First-principles data

a-Ga2O3, H atom (nearest O at 0.978 and 2.61 Å; its O has Ga at 1.89 Å (which has 4 O), Ga at 2.11 Å (5 O)) at interstitial H (charge 0; as a hydroxyl; nearest metals Ga at 2.4 Å, Ga at 2.6 Å, Ga at 2.6 Å, Ga at 3.2 Å and Ga at 3.2 Å) | HSE06 on r²SCAN geometries (remark: not checked against measurements; a learned potential made the glass; this form is never the stable one in HSE06) | isotropic hyperfine coupling a_iso(¹H): -13.2 MHz | ¹H HFCC (smallest-magnitude principal component): 6.4 MHz | principal value of A(¹H) with the second-largest magnitude: -17.8 MHz | A_max(¹H) (hyperfine principal value of largest magnitude): -28.1 MHz
a-InGaZnO4, H that isn't a hydroxyl's at an O vacancy holding two H (charge +1; with a neutral H atom or a hole on O) | HSE06 on r²SCAN geometries (remark: not checked against measurements; a learned potential made the glass; such forms are almost never the stable ones; some sites aren't minima in HSE06; most sites ionize in HSE06) | ⟨a_iso(¹H)⟩ over 10 sites: 525 MHz | A_iso(¹H) (min. of 10 sites): 5 MHz | A_iso(¹H) (maximum of 10 sites): 949 MHz | 1σ spread in A_iso(¹H) across 10 sites: 352 MHz | isotropic ¹H hyperfine coupling (mean over the 4 sites where it's bonded to 1 In and 1 Zn): 557 MHz | isotropic ¹H hyperfine coupling (mean over the 4 sites where it's bonded to 2 Zn): 567 MHz
a-In-Ga-O (cation ratio In:Ga = 1:5), H atom (neighbours Ga at 1.58 Å (which has 2 O); nearest O at 2.60 and 2.69 Å) at an O vacancy holding one H (charge 0; as H on metal; the missing O was bonded to 3 Ga; nearest metals Ga at 1.8 Å, Ga at 2.1 Å, Ga at 2.3 Å, Ga at 3.2 Å and Ga at 3.3 Å) | DFT (r2SCAN) (remark: not checked against measurements; a learned potential made the glass; it may ionize in a larger cell; this form is never the stable one in HSE06) | isotropic hyperfine coupling a_iso(¹H): 85.3 MHz | ¹H HFCC (smallest-magnitude principal component): 82.8 MHz | principal value of A(¹H) with the second-largest magnitude: 83.9 MHz | A_max(¹H) (hyperfine principal value of largest magnitude): 89.1 MHz
amorphous In-Ga-Zn oxide (In:Ga:Zn = 3:1:2), H atom (neighbours In at 1.84 Å (which has 4 O), In at 2.25 Å (3 O); nearest O at 2.70 and 2.95 Å) at an O vacancy holding one H (charge 0; as H on metal; the missing O was bonded to 3 In; nearest metals In at 2.0 Å, In at 2.2 Å, In at 2.4 Å, Zn at 3.4 Å and Zn at 3.5 Å) | DFT (r2SCAN) (remark: not checked against measurements; a learned potential made the glass; it may ionize in a larger cell; this form is never the stable one in HSE06) | isotropic hyperfine coupling a_iso(¹H): 62.6 MHz | ¹H HFCC (smallest-magnitude principal component): 55.8 MHz | principal value of A(¹H) with the second-largest magnitude: 56.6 MHz | A_max(¹H) (hyperfine principal value of largest magnitude): 75.3 MHz
amorphous InGaZnO_x (In/Ga/Zn molar ratio 1/4/1), H atom (no metal; nearest O at 2.22 and 2.25 Å; H at 0.771 Å) at an O vacancy holding two H (charge +1; as H2; the missing O was bonded to 3 Ga; nearest metals Ga at 1.9 Å, Ga at 2.4 Å, Ga at 2.8 Å, Ga at 3.0 Å and Ga at 3.2 Å) | HSE06 on r²SCAN geometries (remark: not checked against measurements; a learned potential made the glass; this form is never the stable one in HSE06) | isotropic hyperfine coupling a_iso(¹H): 257 MHz | ¹H HFCC (smallest-magnitude principal component): 255 MHz | principal value of A(¹H) with the second-largest magnitude: 257 MHz | A_max(¹H) (hyperfine principal value of largest magnitude): 260 MHz
a-In-Zn-O (cation ratio In:Zn = 1:3), H atom (neighbours Zn at 1.74 Å (which has 4 O), Zn at 1.76 Å (4 O); nearest O at 2.41 and 2.43 Å) with the most spin in its sphere at interstitial H (charge 0; as H on metal; nearest metals Zn at 1.7 Å, Zn at 1.8 Å, Zn at 2.5 Å, Zn at 2.8 Å and Zn at 2.8 Å) | HSE06 on r²SCAN geometries (remark: a learned potential made the glass; the structure isn't a minimum in HSE06; this form is never the stable one in HSE06) | isotropic hyperfine coupling a_iso(¹H): 848 MHz | ¹H HFCC (smallest-magnitude principal component): 846 MHz | principal value of A(¹H) with the second-largest magnitude: 848 MHz | A_max(¹H) (hyperfine principal value of largest magnitude): 851 MHz
a-Ga-Zn-O (cation ratio Ga:Zn = 5:1), H atom (neighbours Ga at 2.04 Å (which has 4 O), Ga at 2.14 Å (4 O); nearest O at 2.00 and 2.09 Å) with the most spin in its sphere at interstitial H (charge 0; as H on metal; nearest metals Ga at 2.0 Å, Ga at 2.1 Å, Ga at 2.3 Å, Ga at 2.5 Å and Ga at 3.0 Å) | LAK on r²SCAN geometries (remark: a learned potential made the glass; this form is never the stable one in HSE06) | isotropic hyperfine coupling a_iso(¹H): 1125 MHz | ¹H HFCC (smallest-magnitude principal component): 1117 MHz | principal value of A(¹H) with the second-largest magnitude: 1125 MHz | A_max(¹H) (hyperfine principal value of largest magnitude): 1134 MHz
amorphous In-Zn oxide (In:Zn = 1:2), H that isn't a hydroxyl's at interstitial H (charge 0; with a neutral H atom or a hole on O) | DFT (r2SCAN) (remark: a learned potential made the glass; such forms are almost never the stable ones; some sites aren't minima in HSE06; most sites ionize in HSE06) | ⟨a_iso(¹H)⟩ over 12 sites: 666 MHz | A_iso(¹H) (min. of 12 sites): 311 MHz | A_iso(¹H) (maximum of 12 sites): 1184 MHz | 1σ spread in A_iso(¹H) across 12 sites: 210 MHz | isotropic ¹H hyperfine coupling (mean over the 4 sites where it's bonded to 1 In and 1 Zn): 676 MHz | isotropic ¹H hyperfine coupling (mean over the 4 sites where it's bonded to 2 Zn): 500 MHz
amorphous InGaZnO_x (In/Ga/Zn molar ratio 1/1/2), H atom (neighbours Zn at 1.68 Å (which has 3 O), In at 1.88 Å (5 O); nearest O at 2.73 and 2.77 Å) at an O vacancy holding one H (charge 0; as H on metal; the missing O was bonded to 3 In and 1 Zn; nearest metals Zn at 1.9 Å, In at 2.2 Å, In at 2.8 Å, In at 3.4 Å and Zn at 3.8 Å) | LAK on r²SCAN geometries (remark: not checked against measurements; a learned potential made the glass; this form is never the stable one in HSE06) | isotropic hyperfine coupling a_iso(¹H): 12.8 MHz | ¹H HFCC (smallest-magnitude principal component): 11.0 MHz | principal value of A(¹H) with the second-largest magnitude: 11.3 MHz | A_max(¹H) (hyperfine principal value of largest magnitude): 16.0 MHz
amorphous In-Ga-Zn oxide (In:Ga:Zn = 1:2:1), H atom (neighbours Ga at 1.64 Å (which has 3 O), Ga at 1.83 Å (4 O); nearest O at 2.60 and 2.64 Å) at an O vacancy holding one H (charge 0; as H on metal; the missing O was bonded to 1 In and 2 Ga; nearest metals Ga at 1.9 Å, Ga at 1.9 Å, Zn at 3.0 Å, Ga at 3.1 Å and Ga at 3.2 Å) | LAK on r²SCAN geometries (remark: not checked against measurements; a learned potential made the glass; this form is never the stable one in HSE06) | isotropic hyperfine coupling a_iso(¹H): 6.7 MHz | ¹H HFCC (smallest-magnitude principal component): 6.0 MHz | principal value of A(¹H) with the second-largest magnitude: 6.2 MHz | A_max(¹H) (hyperfine principal value of largest magnitude): 7.9 MHz
a-In-Zn-O (cation ratio In:Zn = 1:1), H atom (neighbours Zn at 1.71 Å (which has 3 O), Zn at 1.77 Å (4 O); nearest O at 2.44 and 2.63 Å) with the most spin in its sphere at an O vacancy holding two H (charge +1; as two H on metals; the missing O was bonded to 2 In and 1 Zn; nearest metals Zn at 1.8 Å, In at 2.1 Å, In at 2.2 Å, In at 3.2 Å and In at 3.4 Å) | HSE06 on r²SCAN geometries (remark: a learned potential made the glass; the structure isn't a minimum in HSE06; this form is never the stable one in HSE06) | isotropic hyperfine coupling a_iso(¹H): 694 MHz | ¹H HFCC (smallest-magnitude principal component): 691 MHz | principal value of A(¹H) with the second-largest magnitude: 694 MHz | A_max(¹H) (hyperfine principal value of largest magnitude): 697 MHz
a-Ga-Zn-O (cation ratio Ga:Zn = 1:1), H atom (neighbours Zn at 1.63 Å (which has 2 O), Zn at 1.64 Å (3 O); nearest O at 2.76 and 2.82 Å) at an O vacancy holding one H (charge 0; as H on metal; the missing O was bonded to 1 Ga and 3 Zn; nearest metals Zn at 1.7 Å, Zn at 2.0 Å, Ga at 2.2 Å, Zn at 2.7 Å and Ga at 3.3 Å) | LAK on r²SCAN geometries (remark: not checked against measurements; a learned potential made the glass; this form is never the stable one in HSE06) | isotropic hyperfine coupling a_iso(¹H): 110 MHz | ¹H HFCC (smallest-magnitude principal component): 107 MHz | principal value of A(¹H) with the second-largest magnitude: 108 MHz | A_max(¹H) (hyperfine principal value of largest magnitude): 114 MHz
amorphous InGaZnO_x (In/Ga/Zn molar ratio 2/1/2), H atom (neighbours Zn at 1.68 Å (which has 4 O), Ga at 1.99 Å (4 O); nearest O at 2.15 and 2.41 Å) with the most spin in its sphere at interstitial H (charge 0; as H on metal; nearest metals Zn at 1.7 Å, Ga at 2.0 Å, In at 2.9 Å, In at 3.0 Å and Ga at 3.2 Å) | DFT (r2SCAN) (remark: a learned potential made the glass; the structure isn't a minimum in HSE06; this form is never the stable one in HSE06) | isotropic hyperfine coupling a_iso(¹H): 770 MHz | ¹H HFCC (smallest-magnitude principal component): 768 MHz | principal value of A(¹H) with the second-largest magnitude: 771 MHz | A_max(¹H) (hyperfine principal value of largest magnitude): 773 MHz
a-Ga-Zn-O (cation ratio Ga:Zn = 2:1), H atom (neighbours Zn at 1.71 Å (which has 4 O), Ga at 1.91 Å (5 O); nearest O at 2.35 and 2.36 Å) with the most spin in its sphere at interstitial H (charge 0; as H on metal; nearest metals Zn at 1.7 Å, Ga at 1.9 Å, Ga at 2.6 Å, Zn at 2.8 Å and Ga at 3.4 Å) | LAK on r²SCAN geometries (remark: a learned potential made the glass; the structure isn't a minimum in HSE06; this form is never the stable one in HSE06) | isotropic hyperfine coupling a_iso(¹H): 883 MHz | ¹H HFCC (smallest-magnitude principal component): 879 MHz | principal value of A(¹H) with the second-largest magnitude: 882 MHz | A_max(¹H) (hyperfine principal value of largest magnitude): 887 MHz
amorphous InGaZnO_x (In/Ga/Zn molar ratio 3/1/1), H atom (neighbours Ga at 1.58 Å (which has 3 O), In at 2.23 Å (4 O); nearest O at 2.29 and 2.47 Å) at an O vacancy holding one H (charge 0; as H on metal; the missing O was bonded to 2 In, 1 Ga and 1 Zn; nearest metals In at 2.0 Å, In at 2.1 Å, In at 2.5 Å, Zn at 2.6 Å and Ga at 3.2 Å) | HSE06 on r²SCAN geometries (remark: not checked against measurements; a learned potential made the glass; this form is never the stable one in HSE06) | isotropic hyperfine coupling a_iso(¹H): 42.5 MHz | ¹H HFCC (smallest-magnitude principal component): 40.6 MHz | principal value of A(¹H) with the second-largest magnitude: 42.3 MHz | A_max(¹H) (hyperfine principal value of largest magnitude): 44.8 MHz
amorphous Ga-Zn oxide (Ga:Zn = 1:5), H atom (neighbours Zn at 1.66 Å (which has 3 O), Zn at 1.72 Å (3 O); nearest O at 2.69 and 2.71 Å) at an O vacancy holding one H (charge 0; as H on metal; the missing O was bonded to 5 Zn; nearest metals Zn at 2.0 Å, Zn at 2.2 Å, Zn at 2.2 Å, Zn at 2.4 Å and Zn at 2.4 Å) | DFT (r2SCAN) (remark: not checked against measurements; a learned potential made the glass; it may ionize in a larger cell; this form is never the stable one in HSE06) | isotropic hyperfine coupling a_iso(¹H): 51.8 MHz | ¹H HFCC (smallest-magnitude principal component): 48.8 MHz | principal value of A(¹H) with the second-largest magnitude: 49.2 MHz | A_max(¹H) (hyperfine principal value of largest magnitude): 57.3 MHz
amorphous InGaZnO_x (In/Ga/Zn molar ratio 1/3/6), H atom (neighbours Zn at 1.64 Å (which has 3 O), Zn at 1.68 Å (3 O); nearest O at 2.85 and 2.92 Å) at an O vacancy holding two H (charge +1; as two H on metals; the missing O was bonded to 4 Zn; nearest metals Zn at 1.8 Å, Zn at 2.1 Å, Zn at 2.5 Å, Zn at 2.8 Å and Ga at 3.4 Å) | DFT (r2SCAN) (remark: a learned potential made the glass; the structure isn't a minimum in HSE06; this form is never the stable one in HSE06) | isotropic hyperfine coupling a_iso(¹H): 4.4 MHz | ¹H HFCC (smallest-magnitude principal component): 3.3 MHz | principal value of A(¹H) with the second-largest magnitude: 3.7 MHz | A_max(¹H) (hyperfine principal value of largest magnitude): 6.1 MHz